| crystal | space group | case | theory | remark | result |
|---|---|---|---|---|---|
| Mo(110)-(2×1) with 0.5 ML of O in threefold hollow sites | - | C atom (in C5O5W; bonded to O and W; one of 5 alike) of reacted W(CO)6 (split into C5O5W (on Mo and O) and CO (on Mo)), coverage = 0.89/nm2 | r²SCAN+rVV10 | other products may be lower | bond length d(C-O) 1.14 Å; bond length d(C-W) 2.08 Å; z − z(top heavy atom of the adsorbate-free surface) 2.6 Å |
| bare amorphous InGaZnO4 | - | C atom (bonded to O and Co, and to O of the surface) of intact adsorbed CoCp(CO)2, coverage 0.86 per nm² | r²SCAN+rVV10 | one small patch, and a learned potential made the glass; a bond of the surface opens | bond length d(C-O) 1.27 Å; bond length d(C-Co) 1.89 Å; bond length between adsorbate C and surface O 1.32 Å; z − z(top heavy atom of the adsorbate-free surface) 0.2 Å |
| bare Ir(111) surface | - | C atom (in C4MoO4; bonded to O and Mo; one of 3 alike) of reacted Mo(CO)6 (split into C4MoO4 (on Ir) and 2 × CO (on Ir)), coverage = 0.98/nm2 | r²SCAN+rVV10 | other products may be lower | bond length d(C-O) 1.14 Å; bond length d(C-Mo) 2.04 Å; z − z(top heavy atom of the adsorbate-free surface) 3.0 Å |
| bare Ru(0001) surface | - | C atom (bonded to O and Ru, and to 3 Ru of the surface; one of 3 alike) of intact adsorbed tricarbonyl(2,3-dimethylbutadiene)ruthenium, coverage = 0.99/nm2 | r²SCAN+rVV10 | at best metastable, as a reacted form is lower | bond length d(C-O) 1.25 Å; bond length d(C-Ru) 2.00 Å; minimum C–Ru bond distance to the substrate 2.14 Å; maximum bond length r_max(C–Ru_surf) 2.28 Å; z − z(top heavy atom of the adsorbate-free surface) 1.6 Å |
| monoclinic HfO2 | P21/c | Sr replacing Hf complexed with C replacing O, defect charge -1, O site with CN = 3, C1 point symmetry | HSE06 at r²SCAN's lattice | - | C-O bond distance at the defect site 1.460 Å |
| bare Si(100) in the p(2×2) buckled-dimer reconstruction | - | C atom (bonded to O and W, and to Si of the surface) of intact adsorbed W(CO)6, coverage = 0.85/nm2 | r²SCAN+rVV10 | at best metastable, as a reacted form is lower | bond length d(C-O) 1.31 Å; bond length d(C-W) 2.15 Å; bond length between adsorbate C and surface Si 1.96 Å; z − z(top heavy atom of the adsorbate-free surface) 1.3 Å |
| α-cristobalite SiO2(101) surface with 4.9 Si-CH3 groups per nm² | - | C atom (in C5H8O2; bonded to O and 2 C, and to C of the surface) of reacted acetylacetone (enol) (turned into C6H11O2 (with CH3 from the slab, on Si)), coverage = 0.61/nm2 | r²SCAN+rVV10 | other products may be lower | bond length d(C-O) 1.48 Å; lower end of the C–C bond-length range 1.50 Å; longest C–C bond length 1.52 Å; bond distance r(C–C) to the surface 1.53 Å; z − z(top heavy atom of the adsorbate-free surface) 0.8 Å |
| gaseous tris(acetylacetonato)iridium (Ir(acac)3) | - | C atom (bonded to O and 2 C; one of 6 alike), one molecule in free space | r²SCAN+rVV10 | - | bond length d(C-O) 1.28 Å; lower end of the C–C bond-length range 1.40 Å; longest C–C bond length 1.50 Å |
| bare Rh(111) surface | - | C atom (in C8H10O2Ru; bonded to O and Ru, and to Rh of the surface; one of 2 alike) of the adsorbed product of the step Ru(dmbd)(CO)3 → Ru(dmbd)(CO)2* + CO* (dmbd = 2,3-dimethylbutadiene), coverage = 1.01/nm2 | r²SCAN+rVV10 | the product may have lower forms | bond length d(C-O) 1.18 Å; bond length d(C-Ru) 1.99 Å; bond length between adsorbate C and surface Rh 1.99 Å; z − z(top heavy atom of the adsorbate-free surface) 2.1 Å |
| NH2- and NH-covered beta-phase Si3N4(0001) (6.0 and 6.0 per nm², respectively) | - | C atom (in C5H7O2, which has no bond to the surface; bonded to O and 2 C; one of 2 alike) of reacted acetylacetone (enol) (split into C5H7O2 (with no bond to the surface) and H (on N)), coverage = 0.67/nm2 | r²SCAN+rVV10 | other products may be lower | bond length d(C-O) 1.26 Å; lower end of the C–C bond-length range 1.41 Å; longest C–C bond length 1.52 Å; z − z(top heavy atom of the adsorbate-free surface) 2.9 Å |
| a-Al2O3 (7.2 OH/nm²) | - | C atom (bonded to O and Ru; one of 2 alike) of intact adsorbed RuCpEt(CO)2, coverage = 0.90/nm2 | r²SCAN+rVV10 | one small patch, and a learned potential made the glass; the surface is metastable, as it has a lower form | bond length d(C-O) 1.15 Å; bond length d(C-Ru) 1.86 Å; z − z(top heavy atom of the adsorbate-free surface) 3.0 Å |
| pristine RuAl(110) | - | C atom (bonded to O and Cr; one of 2 alike) of intact adsorbed Cr(CO)6, coverage = 1.00/nm2 | r²SCAN+rVV10 | at best metastable, as a reacted form is lower | bond length d(C-O) 1.15 Å; bond length d(C-Cr) 1.85 Å; z − z(top heavy atom of the adsorbate-free surface) 3.5 Å |
| pristine MgO(100) | - | C atom (bonded to O and Mg of the surface) of reacted CF2 (split into CO (with O from the slab, on Mg) and 2 × F (on Mg)), coverage = 0.71/nm2 | r²SCAN+rVV10 | other products may be lower | bond length between adsorbate C and surface O 1.13 Å; bond length between adsorbate C and surface Mg 2.35 Å; z − z(top heavy atom of the adsorbate-free surface) 2.4 Å |
| gaseous bis(1-dimethylamino-2-methyl-2-propoxo)tin (Sn(dmamp)2) | - | C atom (bonded to O and 3 C; one of 2 alike), one molecule in free space | r²SCAN+rVV10 | - | bond length d(C-O) 1.40 Å; lower end of the C–C bond-length range 1.53 Å; longest C–C bond length 1.54 Å |
| bare Cu(111) | - | C atom (in C5MoO5; bonded to O and Mo, and to Cu of the surface; one of 2 alike) of the adsorbed product of the step Mo(CO)6 → Mo(CO)5* + CO*, coverage 1.14 per nm² | r²SCAN+rVV10 | the product may have lower forms | bond length d(C-O) 1.15 Å; bond length d(C-Mo) 2.06 Å; bond length between adsorbate C and surface Cu 2.45 Å; z − z(top heavy atom of the adsorbate-free surface) 2.6 Å |
| bare W(110) surface | - | C atom (bonded to O, and to 4 W of the surface) of intact adsorbed CO, coverage = 0.88/nm2 | r²SCAN+rVV10 | - | bond length d(C-O) 1.26 Å; minimum C–W bond distance to the substrate 1.99 Å; maximum bond length r_max(C–W_surf) 2.70 Å; z − z(top heavy atom of the adsorbate-free surface) 1.4 Å |
| Si0.5Ge0.5(100)-(2×1) slab whose dimer atoms each carry one H | - | C atom (in CO; bonded to O, and to Si and Ge of the surface) of reacted CO (inserted into a surface Ge-Si bond), coverage = 0.82/nm2 | r²SCAN+rVV10 | one random arrangement of the alloy; other products may be lower | bond length d(C-O) 1.20 Å; bond length between adsorbate C and surface Si 1.95 Å; bond length between adsorbate C and surface Ge 2.06 Å; z − z(top heavy atom of the adsorbate-free surface) 1.1 Å |
| gaseous dicobalt hexacarbonyl tert-butylacetylene (CCTBA) | - | C atom (bonded to O and Co; one of 6 alike), one molecule in free space | r²SCAN+rVV10 | - | bond length d(C-O) 1.14 Å; bond length d(C-Co) 1.78 Å |
| β-Ga2O3 | - | Ca replacing Ga complexed with C replacing O, q = 0, 6-coordinate Ga and 3-coordinate O sites, point group C1 | RPBE at r²SCAN's lattice | - | C-O bond distance at the defect site 1.426 Å |